DFT results

Ag2TiF6 (P-31m) by PET-MAD-S 1.6+D3(BJ) (machine-learned potential) → cell volume per atom 14.2 A^3/atom
Ni2CuIn (P4/mmm) by HSE06 → cell volume per atom 13.1 A^3/atom
FeTaF6 (Fm-3m), -1% [001] uniaxial strain by r2SCAN → cell volume per atom 16.3 A^3/atom
Pt2IrGe (Fmmm) by LDA → cell volume per atom 14.5 A^3/atom